{"formula": "MgCoSiO4", "sg": "Pnma", "xc": "r2SCAN+U", "electron mass (along b) [m_e]": 3.2}
{"formula": "NaVI4", "sg": "P-1", "xc": "r2SCAN+U+rVV10", "electrons per atom (filled shells, V 3d)": 3.5, "band centre from the valence band top (filled shells, V 3d) [eV]": -1.87, "electrons per atom (filled shells, I 5p)": 5.4, "band centre from the valence band top (filled shells, I 5p) [eV]": -1.92}
{"formula": "AgZn4Ga", "sg": "C2/m", "xc": "DFT-r2SCAN", "nearest neighbours (Zn–Ga) [Å]": 2.63, "nearest neighbours (Zn–Zn) [Å]": 2.63, "nearest neighbours (Ag–Zn) [Å]": 2.66}
{"formula": "Tl5SbSe4Cl2", "sg": "Amm2", "xc": "r2SCAN+rVV10", "energy above hull [meV/atom]": 58, "cohesive energy [eV/atom]": 2.93, "density [g/cm³]": 6.62, "formation energy with spin-orbit coupling [eV/atom]": -0.536}
{"formula": "YbWN3", "sg": "C2/c", "xc": "DFT-r2SCAN", "largest spin moment within a sphere [μB]": 0.87}
{"formula": "CrVCl4", "sg": "C2/c", "xc": "r2SCAN+U", "volume [Å³/atom]": 23.1}
{"formula": "CdNi2AsO6", "sg": "P1", "xc": "r2SCAN+U", "electron mass (at 2° from a) [m_e]": 3.7, "electron mass (at 3° from c) [m_e]": 9.6}
{"formula": "Na3Tl3CoBr8", "sg": "R-3m", "xc": "r2SCAN+U+rVV10", "electrons per atom (filled shells, Tl 6s)": 1.9, "band centre from the valence band top (filled shells, Tl 6s) [eV]": -3.71, "electrons per atom (filled shells, Tl 6p)": 0.8, "electrons per atom (filled shells, Co 3d)": 7.2, "band centre from the valence band top (filled shells, Co 3d) [eV]": -3.82, "electrons per atom (filled shells, Br 4p)": 5.5}
{"formula": "La3Rh2Ga9", "sg": "Immm", "xc": "DFT-r2SCAN", "states at the Fermi level per eV per atom of its element (La 5d)": 0.43, "states at the Fermi level per eV per atom of its element (La 4f)": 0.061, "states at the Fermi level per eV per atom of its element (Rh 4d)": 0.65, "states at the Fermi level per eV per atom of its element (Ga 4s)": 0.020, "states at the Fermi level per eV per atom of its element (Ga 4p)": 0.19}
{"formula": "AsOF", "sg": "P21/c", "xc": "r2SCAN+rVV10 shifted to the HSE06 gap", "refractive index at long wavelengths": 1.75, "electronic permittivity": 3.08, "refractive index at 589 nm": 1.79, "birefringence at long wavelengths": 0.146, "birefringence at 589 nm": 0.159, "Abbe number": 35}
{"formula": "Hg2NpBr4", "sg": "P-1", "xc": "r2SCAN+U", "volume [Å³/atom]": 34.4}
{"formula": "Ce2YTiN5", "sg": "Cmc2_1", "xc": "DFT-HSE06", "calculated band gap [eV]": 2.26}